DFT results

When ScCu2 (I4/mmm) is calculated with RPBE (remark: not checked against measurements), the resistivity–mean free path product for transport along a, constant-λ approximation is 13.7 ×10⁻¹⁶ Ω m², the (ρ₀λ)_c, constant mean free path is 15.3 ×10⁻¹⁶ Ω m² and the product of bulk resistivity and electron mean free path, averaged over current directions, with constant mean free path is 14.2 ×10⁻¹⁶ Ω m².
When fluorite-type CoSi2 (Fm-3m) (r2SCAN-optimized geometry) is calculated with HSE06, the ρ₀ × λ, isotropic constant electron mean free path is 9.28 ×10⁻¹⁶ Ω m².
When Pt2CdZn (P4/mmm) is calculated with LAK (remark: not checked against measurements), the resistivity–mean free path product for transport along a, constant-λ approximation is 12.6 ×10⁻¹⁶ Ω m², the (ρ₀λ)_c, constant mean free path is 9.86 ×10⁻¹⁶ Ω m² and the product of bulk resistivity and electron mean free path, averaged over current directions, with constant mean free path is 11.5 ×10⁻¹⁶ Ω m².
We ran PBEsol on YRh2B2C (I4/mmm) (r2SCAN structure) and found that its resistivity–mean free path product for transport along a, constant-λ approximation is 12.5 ×10⁻¹⁶ Ω m², its (ρ₀λ)_c, constant mean free path is 14.1 ×10⁻¹⁶ Ω m² and its ρλ product (constant mean free path, from the direction-averaged conductivity) is 13.0 ×10⁻¹⁶ Ω m².
We ran LAK on CaPtIn (Pnma) (crystal structure from r2SCAN, cell edges b, a, c in order of increasing length) and found that its resistivity–mean free path product for transport along a, constant-λ approximation is 19.9 ×10⁻¹⁶ Ω m², its b-axis ρ₀λ figure of merit in the constant-mean-free-path approximation is 11.6 ×10⁻¹⁶ Ω m², its (ρ₀λ)_c, constant mean free path is 24.4 ×10⁻¹⁶ Ω m² and its ρλ product (constant mean free path, from the direction-averaged conductivity) is 16.9 ×10⁻¹⁶ Ω m².
We ran r²SCAN with spin–orbit coupling on Ta4AlC3 MAX phase (r2SCAN-optimized geometry) and found that its resistivity–mean free path product for transport along a, constant-λ approximation is 17.4 ×10⁻¹⁶ Ω m², its (ρ₀λ)_c, constant mean free path is 27.8 ×10⁻¹⁶ Ω m² and its ρλ product (constant mean free path, from the direction-averaged conductivity) is 19.9 ×10⁻¹⁶ Ω m².
When Lu5Si3 (P63/mcm) (r2SCAN-optimized geometry) is calculated with r2SCAN, the resistivity–mean free path product for transport along a, constant-λ approximation is 38.7 ×10⁻¹⁶ Ω m², the (ρ₀λ)_c, constant mean free path is 30.4 ×10⁻¹⁶ Ω m² and the ρλ product (constant mean free path, from the direction-averaged conductivity) is 35.5 ×10⁻¹⁶ Ω m².
When LiPt7 (Fm-3m) is calculated with HSE06 (remark: not checked against measurements; this method has a lower state, which isn't used), the ρ₀ × λ, isotropic constant electron mean free path is 6.05 ×10⁻¹⁶ Ω m².